Computed values

H-covered Si(111) with one adatom bound to each topmost Si, etch step (*Si)3Si• + NF3(g) → (*Si)3SiF + NF2(g) (the dangling bond taking F from NF3), simulation cell of 1.15 nm² by HSE06-D3(BJ)//r2SCAN+rVV10 with a ωB97M-V cluster correction (remark: r2SCAN+rVV10 missed its lab check on barriers; semilocal DFT tends to lower or remove radicals' barriers) → ΔE‡ relative to the adsorbed reactants 0.36 eV, transition-state energy minus the sum of the isolated reactant energies 0.24 eV, energy barrier for the back reaction from the adsorbed product complex 3.67 eV, overall barrier height (greatest energy of any state above any preceding one, desorption steps included) 0.36 eV
otherwise H-passivated Si(001)-2×1 surface, reaction SiH2Cl2(g) → SiH2Cl* + Cl* (dissociative adsorption; SiH2Cl goes to the Ge atom and Cl to the Si atom) at the two atoms of one dimer (bare Si and bare Ge), A = 2.36 nm² per surface cell by RPBE//r2SCAN+rVV10 (remark: r2SCAN+rVV10 missed its lab check on barriers) → forward reaction barrier from the adsorbed state 0.17 eV, ΔE‡ measured from the infinitely separated reactants 0.30 eV, activation energy of the reverse reaction 1.61 eV, max(E_j − E_i) over all states i and later states j of the reaction path 0.30 eV
amorphous SiO2 with 4.1 OH per nm², reaction SiMe2(nBu)(NMe2) → SiC8H21N(H)* (in which the surface's O-H bond parts, with what it took from the surface in brackets; SiMe2(nBu)(NMe2) = butyl(dimethylamino)dimethylsilane), 1.45 nm² cell by ωB97M-V//r2SCAN+rVV10 (remark: r2SCAN+rVV10 missed its lab check on barriers; one patch of a glass that a learned potential made; the saddle may be that of another motion; the slab has a lower form) → transition-state energy relative to the adsorbed state 0.24 eV, transition-state level, with the zero of energy at the separated reactants -0.93 eV
pristine TiN(100), reaction APTES → C9H22NO3Si* + H* (by N-H scission, with the H going to the surface's N; APTES = (3-aminopropyl)triethoxysilane), A = 1.16 nm² per cell by RPBE//r2SCAN+rVV10 (remark: r2SCAN+rVV10 missed its lab check on barriers; crowded by its periodic images) → transition-state energy relative to the adsorbed state 0.85 eV, transition-state level, with the zero of energy at the separated reactants 1.53 eV
amorphous Si3N4 with 4.3 NH2 and 4.3 NH per nm², carrying the product of RuO4 → RuO4* (with new covalent bonds), reaction RuO2(μ-O)2* + H2 → (RuO2(μ-O)2·H2)* (with its H-H bond parted), A = 1.16 nm² per cell by HSE06-D3(BJ)//r2SCAN+rVV10 (remark: not checked against measurements; a spin crossing wasn't calculated; its edge-sharing tetrahedra may be unusually reactive; one patch of a glass that a learned potential made; the precursor's own reaction is doubtful; the slab has a lower form) → transition-state energy relative to the adsorbed state 0.82 eV, transition-state level, with the zero of energy at the separated reactants 0.72 eV
W(110) with 0.9 Cl per nm² on its terrace, etch step *WCl + *Cl → WCl2(g) (the W is an adatom, and takes Cl from the terrace), 1.13 nm² cell by r2SCAN+rVV10 (remark: not checked against measurements; a higher saddle may lie on the way) → activation energy 0.77 eV, energy barrier of the back reaction from the adsorbed products 0.74 eV
amorphous HfO2 with 6.7 OH per nm², reaction OH* + CF3C2H4SH → C3H4F3S* + H2O, 1.19 nm² cell by optB88-vdW//r2SCAN+rVV10 (remark: r2SCAN+rVV10 missed its lab check on barriers; one patch of a glass that a learned potential made) → transition-state energy relative to the adsorbed state 0.20 eV, transition-state level, with the zero of energy at the separated reactants -0.98 eV
Ge(111), with one H on each top Ge atom, etch step (*Ge)3GeF + HF(g) → (*Ge)2GeF2 + *GeH (HF breaking the Ge-Ge back bond), 1.25 nm² cell by HSE06-D3(BJ)//r2SCAN+rVV10 (remark: r2SCAN+rVV10 missed its lab check on barriers) → ΔE‡ relative to the adsorbed reactants 2.17 eV, transition-state energy minus the sum of the isolated reactant energies 1.77 eV, reverse barrier height 1.31 eV